hexagonal RuWHfC (space group P6̄m2) was studied in r2SCAN meta-GGA, where its formation energy equals -0.3 eV/atom.
Within DFT (PBEsol), rhombohedral ordered AlP₀.₅As₀.₅ (space group R3̄m) (+0.8% biaxial strain in the (0001) plane) is found to have a mean density of states in a window of roughly ±0.2 eV centred on EF of 0.332 states/eV per atom, an elastic strain energy of 0.991 meV per atom and an average in-plane stress (tensile positive) of 1.050 GPa.
Within rVV10, monoclinic Mo₃Se₄TeS (space group Cm) (remark: without LO-TO splitting) is found to have a highest phonon wavenumber at q = 0 (without LO–TO splitting) of 396 cm⁻¹.
Within PET-OMAD-S (machine-learned potential), rhombohedral ordered Ge₀.₆Si₀.₄ (space group R3̄m) (+3% biaxial strain in the (0001) plane) is found to have a lowest zone-centre optic mode frequency (negative when imaginary) of 50.82 cm⁻¹.
orthorhombic CuCa₂O₃ (space group Immm) was studied in CHGNet 0.3.0 (machine-learned potential), where its lowest zone-centre optic mode frequency (negative when imaginary) equals 127.2 cm⁻¹.
Within DFT (PBEsol), tetragonal ZnPd₂Ir (space group I4/mmm) (remark: without LO-TO splitting) is found to have a highest phonon wavenumber at q = 0 (without LO–TO splitting) of 217 cm⁻¹.
Within HSE12s, orthorhombic BaN₆ (space group Fddd) is found to have a calculated lowest direct bandgap of 5.115 eV.
orthorhombic Ag₂AcBS₄ (space group I222) was studied in PET-OMat-S (machine-learned potential), where its lowest zone-centre optic mode frequency (negative when imaginary) equals 17.98 cm⁻¹.
Within DFT (PBEsol), monoclinic TiCu₂Na₂Te₄ (space group C2/m) is found to have a formation energy of -0.5 eV/atom.
tetragonal InSc₂YN₄ (space group I4/mmm) was studied in evGW0@r2SCAN, where its calculated lowest direct bandgap equals 1.774 eV.
Within r2SCAN+SOC, tetragonal IrCaGe₃ (space group I4mm) is found to have a mean atomic volume of 19 Å³ per atom.
orthorhombic MnSr₂O₃ (space group Immm) was studied in r2SCAN meta-GGA, where its lattice parameter a equals 3.577 angstrom, its b-axis lattice constant equals 3.894 angstrom, its lattice constant c equals 12.69 angstrom, its density equals 5.229 g cm⁻³, its ⟨dNN⟩ equals 2.140 angstrom and its smallest first-neighbour distance of oxygen equals 1.947 angstrom.
tetragonal ordered Rb₀.₅Li₀.₅Br (space group P4/nmm) was studied in DFT (PBEsol), where its average high-frequency dielectric constant equals 2.895, its orientationally averaged refractive index in the long-wavelength limit equals 1.702 and its Δn (ne − no) equals -0.030.
Within DFT-LDA, orthorhombic TaZrSi₂ (space group Pmc2₁) is found to have a calculated E_gap of 0.0 eV.
tetragonal Cu₂BeGeS₄ (space group I4̄2m) was studied in DFT-LDA, where its θD from the mean sound velocity equals 421.0 K.
Within DFT (PBEsol), orthorhombic CdZn₂Ti₃ (space group Cmmm) is found to have a mean atomic volume of 16 Å³ per atom.
Within r2SCAN meta-GGA, triclinic ordered Si₀.₆₂₅Ge₀.₃₇₅ (space group P1) is found to have a mean density of states in a window of roughly ±0.2 eV centred on EF of 0.064 states/eV per atom.
Within PBEsol+U, orthorhombic AlAg₂Eu₂ (space group Immm) is found to have a calculated E_gap of 0.0 eV.
Within DFT (PBEsol), orthorhombic AlGaCuZn (space group Cmme) is found to have a mean density of states in a window of roughly ±0.2 eV centred on EF of 0.320 states/eV per atom.
tetragonal BiSeO (space group I4/mmm) (+2% uniaxial strain along [001], other dimensions held) was studied in DFT (PBEsol), where its elastic strain energy equals 2.565 meV per atom and its uniaxial stress (+ tensile, − compressive) equals 2.209 GPa.
trigonal Ti₂HfC₃ (space group P3̄m1) (at 5 GPa) was studied in optPBE-vdW, where its mean atomic volume equals 13 Å³ per atom.
Within r2SCAN+D4, triclinic CuC₂NH₂Br (space group P1̄) (+1.2% biaxial strain in the (010) plane) is found to have a calculated lowest direct bandgap of 1.285 eV.
monoclinic ScSeO₃Cl (space group P2₁/m) was studied in DFT (PBEsol), where its formation energy equals -2.0 eV/atom.
Within r2SCAN meta-GGA, tetragonal SnSi₅ (space group I4̄m2) (+2.4% uniaxial strain along [110]) is found to have a lattice parameter a of 4.006 angstrom, a lattice constant c of 16.83 angstrom, a density of 3.188 g cm⁻³, a ⟨dNN⟩ of 2.418 angstrom, a smallest first-neighbour distance of tin of 2.556 angstrom and a largest Sn–ligand distance in the first coordination shell of 2.556 angstrom.